Simulation summary

| Compound | Space group | Method | Remark | Net magnetic moment [μB/atom] |
|---|---|---|---|---|
| ScMn5 | F-43m, #216 | PBEsol | not the ground state | 0.48 |
| EuIrCuZn | R3m, #160 | PBEsol | - | 1.72 |